Calculated properties

K2MnPo2 (space group Ibam) | r2SCAN+rVV10 | calculated band gap: 2.01 eV
Ho3N4OP (space group I4/mcm) | DFT-HSE06 (remark: 4f levels left out) | calculated band gap: 2.73 eV
K3S3SbSe (space group R3c) | DFT-HSE06 | calculated band gap: 3.13 eV
F5MnZn (space group P21/c) | DFT-HSE06 | calculated band gap: 3.90 eV
O9Se3Sm2 (space group P-1) | DFT-HSE06 (remark: 4f levels left out) | calculated band gap: 5.30 eV
Hg2InNaS4 (space group I-42m) | DFT-HSE06 | calculated band gap: 1.57 eV
Cu3LaPd2 (space group P6/mmm) | DFT-r2SCAN | calculated band gap: 0.00 eV
AuGeIn2Sr (space group I4mm) | DFT-r2SCAN | calculated band gap: 0.00 eV
C5H10ClN3 (space group P21/c) | DFT-HSE06 | calculated band gap: 5.55 eV
AgF6KRb2 (space group I4/m) | DFT-HSE06 | calculated band gap: 3.07 eV
Ba2IrAuZn6 (space group Fm-3m) | DFT-r2SCAN | calculated band gap: 0.00 eV
Al4InSb5 (space group Imm2) | GW (G₀W₀@r2SCAN) | calculated band gap: 1.83 eV
Tl2PbZrS4 (space group C2/c) | DFT-HSE06 | calculated band gap: 1.42 eV
Ba2CaCuF14Ga2 (space group C2/c) | DFT-r2SCAN | calculated band gap: 1.77 eV
Ba2Pd4PtSn3 (space group P-4m2) | DFT-HSE06 | calculated band gap: 0.00 eV
CrF6Li2Sn (space group P1) | r2SCAN+U | calculated band gap: 2.83 eV
Cl6K2Rb3Tl (space group C2/m) | DFT-HSE06 | calculated band gap: 5.18 eV
F5RaY (space group C2/c) | DFT-HSE06 | calculated band gap: 9.14 eV
ZnAl2S4 (space group P-42m) | DFT-HSE06 | calculated band gap: 4.07 eV; vs experiment: ZnAl2S4 (spinel, Fd-3m): band gap 3.42 eV
HRuSc (space group Pmma) | DFT-r2SCAN | calculated band gap: 0.00 eV
BaYCuS3 (space group Cmcm) | DFT-HSE06 | calculated band gap: 2.11 eV
C17H13NO3 (space group P-1) | DFT-HSE06 | calculated band gap: 2.48 eV
BiLaO4 (space group P21/c) | DFT-HSE06 | calculated band gap: 2.20 eV
Hf2TiPd4As4 (space group Pm) | DFT-HSE06 | calculated band gap: 0.00 eV